Rb2Na3InO4 (Pnnm, #58) was studied in HSE06+D3, where its calculated Eg^dir equals 3.70 eV, its ρ_calc equals 4.19 g/cm³ and its energy relative to competing phases equals -23 meV atom⁻¹. Within HSE06, Ca4YO(BO3)3 (yttrium calcium oxoborate) (Cm, #8) is found to have a calculated Eg^dir of 6.25 eV. GdRhTe (F-43m, #216) was studied in HSE06, where its calculated Eg^dir equals 0.98 eV and its bandgap calculated with spin–orbit coupling (SOC) equals 0.73 eV. Na5AuAs2 (P63/mmc, #194) was studied in HSE06, where its calculated Eg^dir equals 1.08 eV. Y2ZrO5 (Pnma, #62) was studied in r2SCAN, where its calculated Eg^dir equals 4.54 eV. Within HSE06, AlSi3C3N (Pm, #6) is found to have a calculated Eg^dir of 4.29 eV. ordered Mg0.5Cd0.5SnP2 (I-4, #82) was studied in HSE06, where its calculated Eg^dir equals 1.72 eV. chalcopyrite MgSnP2 was studied in HSE06, where its calculated Eg^dir equals 2.15 eV. Within HSE06, SrSiO3 (strontium metasilicate) (R-3m, #166) is found to have a calculated Eg^dir of 6.71 eV. Within HSE06, Al2Ge2O7 (C2/c) is found to have a calculated Eg^dir of 5.62 eV. BaAu2O4 (I41/a) was studied in r2SCAN+U, where its calculated Eg^dir equals 1.89 eV. Within HSE06, ordered MgGe0.5Si0.5As2 (I-4, #82) is found to have a calculated Eg^dir of 1.86 eV. NaNb3O8 (sodium triniobate) (P21/c, #14) was studied in r2SCAN, where its calculated Eg^dir equals 3.59 eV. Na3PO4 (tribasic sodium phosphate) (Pmn21, #31) was studied in r2SCAN, where its calculated Eg^dir equals 4.67 eV. AgZn2AlS4 (I-42m, #121) was studied in HSE06, where its calculated Eg^dir equals 3.09 eV. Within HSE06, pseudobrookite Sc2TiO5 is found to have a calculated Eg^dir of 5.01 eV.